DFT results

rhombohedral Cd1 Pb4 S3 Se2 [R3m, no. 160] | PBEsol | volume 25.5 Å³/atom
cubic Au1 Hf3 N1 [Pm-3m, no. 221], (110) in-plane biaxial strain of -2% | PET-OMat-S (machine-learned potential) | E(ε) − E(0) 12.48 meV/atom | average of the two in-plane principal stresses (tension taken as positive) -6.059 GPa
cubic Ge6 Ir7 Y4 [Im-3m, no. 229] | LDA (remark: doubtful: it includes the strain energy of another functional's geometry) | ΔH_f -0.90 eV atom⁻¹
rhombohedral C1 S14 [R-3m, no. 166], (0001) in-plane biaxial strain of +1.5% | HSE06+D3 | theoretical band gap E_g 3.62 eV